{"compound": "Ag2SbF8(001)", "space_group": "#12", "system": "8.8 Å film", "method": "DFT (PBEsol)", "surface energy γ [J m-2]": 0.14}
{"compound": "RuCo3(11-20)", "space_group": "#187", "system": "7.7 Å film", "method": "MACE-MPA-0 (machine-learned potential)", "surface energy γ [J m-2]": 2.55}
{"compound": "RbUAuSe3", "space_group": "Cmcm", "system": "(110) surface, 4.0 Å film", "method": "DFT (PBEsol)", "surface energy γ [J m-2]": 0.61}
{"compound": "Ti6Sn2O", "space_group": "P-3m1", "system": "(0001) surface, 4.7 Å film", "method": "DFT (PBEsol)", "surface energy γ [J m-2]": 1.94}
{"compound": "Na5HCl4(11-20)", "space_group": "#166", "system": "3.9 Å film", "method": "PBEsol+D3", "remark": "doubtful: it includes the strain energy of another functional's geometry", "surface energy γ [J m-2]": 0.48}
{"compound": "NbRu5Si4", "space_group": "P4/mmm", "system": "(101) surface, 8.6 Å film", "method": "PET-OMAD-S (machine-learned potential)", "surface energy γ [J m-2]": 2.82}
{"compound": "NbW4(110)", "space_group": "#12", "system": "12.7 Å film", "method": "SCAN+rVV10", "remark": "doubtful: it includes the strain energy of another functional's geometry", "surface energy γ [J m-2]": 3.94}
{"compound": "Fe3Sn", "space_group": "P63/mmc", "system": "(10-10) surface, 9.3 Å film", "method": "DFT (PBEsol)", "surface energy γ [J m-2]": 1.37}
{"compound": "Co5Ga6(001)", "space_group": "#71", "system": "18.0 Å film", "method": "HSE06 hybrid DFT", "remark": "doubtful: it includes the strain energy of another functional's geometry", "surface energy γ [J m-2]": 1.67}
{"compound": "RhCu5Al6(010)", "space_group": "#65", "system": "12.6 Å film", "method": "GAM", "remark": "doubtful: it includes the strain energy of another functional's geometry", "surface energy γ [J m-2]": 1.51}
{"compound": "Pt2CuIn4(10-11)", "space_group": "#166", "system": "3.7 Å film", "method": "DFT (PBEsol)", "surface energy γ [J m-2]": 0.84}
{"compound": "NbTi2C3(10-10)", "space_group": "#164", "system": "8.0 Å film", "method": "rev-vdW-DF2", "remark": "doubtful: it includes the strain energy of another functional's geometry", "surface energy γ [J m-2]": 3.98}
{"compound": "In3Sn", "space_group": "Pm-3m", "system": "(111) surface, 10.8 Å film", "method": "HSE06 hybrid DFT", "remark": "doubtful: it includes the strain energy of another functional's geometry", "surface energy γ [J m-2]": 0.38}
{"compound": "CaCu2As2(100)", "space_group": "#129", "system": "8.2 Å film", "method": "DFT (PBEsol)", "surface energy γ [J m-2]": 0.89}
{"compound": "W5Mo4(101)", "space_group": "#139", "system": "11.9 Å film", "method": "EAM (force field)", "surface energy γ [J m-2]": 2.85}
{"compound": "Pd4Ag(010)", "space_group": "#71", "system": "7.8 Å film", "method": "N12", "remark": "doubtful: it includes the strain energy of another functional's geometry", "surface energy γ [J m-2]": 1.52}
{"compound": "Pt2ZnSi2(110)", "space_group": "#12", "system": "16.5 Å film", "method": "optB88-vdW", "remark": "doubtful: it includes the strain energy of another functional's geometry", "surface energy γ [J m-2]": 1.49}
{"compound": "FeCo5Al6(010)", "space_group": "#65", "system": "6.0 Å film", "method": "HISS", "remark": "doubtful: it includes the strain energy of another functional's geometry", "surface energy γ [J m-2]": 1.27}
{"compound": "InAl3P2As2", "space_group": "Cm", "system": "(010) surface, 6.0 Å film", "method": "DFT (PBEsol)", "surface energy γ [J m-2]": 0.87}
{"compound": "BaScCuTe3(001)", "space_group": "#11", "system": "9.2 Å film", "method": "HISS+SOC", "remark": "doubtful: it includes the strain energy of another functional's geometry", "surface energy γ [J m-2]": 0.32}
{"compound": "MgPd5Ag4(101)", "space_group": "#123", "system": "12.3 Å film", "method": "r2SCAN meta-GGA", "surface energy γ [J m-2]": 1.48}
{"compound": "HfZrBi(110)", "space_group": "#107", "system": "5.3 Å film", "method": "HISS", "remark": "doubtful: it includes the strain energy of another functional's geometry", "surface energy γ [J m-2]": 1.15}
{"compound": "B5N4P(100)", "space_group": "#82", "system": "6.0 Å film", "method": "r2SCAN meta-GGA", "surface energy γ [J m-2]": 2.80}
{"compound": "La2Rh2In(100)", "space_group": "#127", "system": "11.4 Å film", "method": "r²SCAN+SOC", "surface energy γ [J m-2]": 1.05}
{"compound": "Ca3Pt2In3(10-10)", "space_group": "#189", "system": "19.1 Å film", "method": "PET-OMat-S (machine-learned potential)", "surface energy γ [J m-2]": 0.75}
{"compound": "MgHf2S4(001)", "space_group": "#12", "system": "16.4 Å film", "method": "r²SCAN+rVV10", "remark": "doubtful: it includes the strain energy of another functional's geometry", "surface energy γ [J m-2]": 1.87}
{"compound": "PtCuAl(110)", "space_group": "#216", "system": "6.1 Å film", "method": "DFT (PBEsol)", "surface energy γ [J m-2]": 1.35}
{"compound": "Sr2Cu2Zn(100)", "space_group": "#71", "system": "6.3 Å film", "method": "DFT (PBEsol)", "surface energy γ [J m-2]": 0.76}
{"compound": "NiCu2Al(100)", "space_group": "#119", "system": "7.2 Å film", "method": "WC", "remark": "doubtful: it includes the strain energy of another functional's geometry", "surface energy γ [J m-2]": 1.91}
{"compound": "MgHf4In5(101)", "space_group": "#123", "system": "9.2 Å film", "method": "HISS", "remark": "doubtful: it includes the strain energy of another functional's geometry", "surface energy γ [J m-2]": 1.51}
{"compound": "Y2Se2Te(010)", "space_group": "#71", "system": "8.4 Å film", "method": "r2SCAN meta-GGA", "surface energy γ [J m-2]": 0.41}
{"compound": "Mg7In2", "space_group": "P-31m", "system": "(11-20) surface, 11.0 Å film", "method": "r2SCAN meta-GGA", "surface energy γ [J m-2]": 0.69}